Computed values

We ran DFT-r2SCAN on the (21-1) face of Mo1 Zr5 (space group C2/m) and found that its vacuum work function is 3.23 eV.